Simulation summary

hexagonal CaLa3 in P-6m2 / r²SCAN (remark: doubtful) / mean magnitude of the group velocity on the Fermi surface: 1.901 10⁵ m/s
rhombohedral CaZnSi2 in R-3m / HSE / mean magnitude of the group velocity on the Fermi surface: 7.808 10⁵ m/s
ScInGaAl in Pmmm / WC (remark: doubtful) / mean magnitude of the group velocity on the Fermi surface: 5.903 10⁵ m/s
LuCoC2 in Amm2 / SCAN+rVV10 (remark: doubtful) / mean magnitude of the group velocity on the Fermi surface: 2.549 10⁵ m/s
tetragonal Sc2RuIr in P4/mmm, same cell size and shape as Sc2RuNi / DFT-LDA / mean magnitude of the group velocity on the Fermi surface: 7.218 10⁵ m/s
L12 CrPt3, under biaxial strain of +1.5% in the (001) plane, other dimensions fixed / DFT-LDA (remark: doubtful) / mean magnitude of the group velocity on the Fermi surface: 2.918 10⁵ m/s
Ga2SbSe in P4/mmm / DFT-LDA (remark: doubtful) / mean magnitude of the group velocity on the Fermi surface: 9.370 10⁵ m/s
tetragonal VRh2Pt in P4/mmm / PBEsol+SOC / mean magnitude of the group velocity on the Fermi surface: 2.883 10⁵ m/s